DFT results

AgHgAl2O4 in P-6m2 (fixed AgAuAl2O4 cell) was studied in DFT-r2SCAN, where its ⟨dNN⟩ equals 1.962 Å and its ⟨d⟩ from the Hg site to its 2 NNs equals 2.270 Å.

In6S2Se2Te5 in C2/m (fixed Sb6S2Se2Te5 cell) was studied in r²SCAN+D3(BJ), where its ⟨dNN⟩ equals 2.716 Å and its mean radius of the first coordination shell around the indium site equals 2.905 Å.

Within DFT-r2SCAN, Sr3GeS in Pm-3m (fixed Sr3SnS cell) is found to have a ⟨dNN⟩ of 3.054 Å and a ⟨d⟩ from the Ge site to its 12 NNs of 3.989 Å.

Within DFT-PBEsol, CsUCuSe3 in Cmcm (+1.5% biaxial strain in the (100) plane, other dimensions held) is found to have a ⟨dNN⟩ of 2.690 Å, a smallest first-neighbour distance of uranium of 2.814 Å and a maximum distance from U to its first-shell neighbors of 2.814 Å.

FePtPdNi in Pmm2 ((100) biaxial strain, ε∥ = -3.6%, ε⊥ = 0) was studied in DFT-PBEsol, where its ⟨dNN⟩ equals 2.509 Å, its smallest first-neighbour distance of nickel equals 2.455 Å and its maximum distance from Ni to its first-shell neighbors equals 2.619 Å.

Co3NiAl2 in Cm ((100) biaxial strain, ε∥ = +1.6%, ε⊥ = 0) was studied in DFT-r2SCAN, where its ⟨dNN⟩ equals 2.493 Å, its smallest first-neighbour distance of nickel equals 2.482 Å and its maximum distance from Ni to its first-shell neighbors equals 2.711 Å.

Within DFT-HSE06, BaAs2O6 in C2/c (+1.5% strain along the [001] axis, no transverse cell relaxation) is found to have a ⟨dNN⟩ of 1.849 Å, a smallest first-neighbour distance of oxygen of 1.653 Å and a maximum distance from O to its first-shell neighbors of 1.886 Å.

TiVCSi in P-3m1 (-2.4% strain along the [0001] axis, no transverse cell relaxation) was studied in DFT-r2SCAN, where its ⟨dNN⟩ equals 2.174 Å, its smallest first-neighbour distance of vanadium equals 2.032 Å and its maximum distance from V to its first-shell neighbors equals 2.032 Å.

Within DFT-HSE06, hexagonal CdTe (sheared by +1.5% between the [0001] and [11-20] axes) is found to have a ⟨dNN⟩ of 2.839 Å, a smallest first-neighbour distance of tellurium of 2.839 Å and a maximum distance from Te to its first-shell neighbors of 2.846 Å.

Within DFT-r2SCAN, Nb7Ni in R-3m (+1% strain along the [11-20] axis, no transverse cell relaxation) is found to have a ⟨dNN⟩ of 2.749 Å, a smallest first-neighbour distance of niobium of 2.679 Å and a maximum distance from Nb to its first-shell neighbors of 3.290 Å.

NaBiTi2O6 in Cmm2 (fixed NaBiSn2O6 cell) was studied in DFT-PBEsol, where its ⟨dNN⟩ equals 1.997 Å and its ⟨d⟩ from the Ti site to its 6 NNs equals 2.048 Å.

Within DFT-PBEsol, Cu2MnGa in Fm-3m (spins up-up-down-down) is found to have a ⟨dNN⟩ of 2.533 Å.

HfVS4 in C2/m (on the lattice of HfSnS4) was studied in r²SCAN+D3(BJ), where its ⟨dNN⟩ equals 2.467 Å and its ⟨d⟩ from the V site to its 6 NNs equals 2.451 Å.

Within HSE06+D3, GeI3 in R-3 (fixed GeBr3 cell) is found to have a ⟨dNN⟩ of 2.483 Å and a mean radius of the first coordination shell around the iodine site of 2.498 Å.

NbWFe2Co8 in P-4m2 ((100) biaxial strain, ε∥ = +2.25%, ε⊥ = 0) was studied in DFT-PBEsol, where its ⟨dNN⟩ equals 2.428 Å, its smallest first-neighbour distance of cobalt equals 2.258 Å and its maximum distance from Co to its first-shell neighbors equals 2.392 Å.

Within DFT-HSE06, PbMg2Se2Te in Immm (+2.25% strain along the [001] axis, no transverse cell relaxation) is found to have a ⟨dNN⟩ of 2.802 Å, a smallest first-neighbour distance of magnesium of 2.676 Å and a maximum distance from Mg to its first-shell neighbors of 3.058 Å.